With rev-vdW-DF2, we obtain for the reaction Pt(MeCp)(CH3)3* + H* → Pt(MeCp)(CH3)2* + CH4* on Pt(111) a Pt-C bond length in the transition state (breaking bond) of 2.38 Å, a forming C-H bond distance at the TS of 1.54 Å, a magnitude of the imaginary frequency at the transition state in the rigid-slab approximation of 743 cm⁻¹, a q_Bader(ads) at the TS of 0.39 e and a zero-point energy correction to the forward activation energy of -0.06 eV.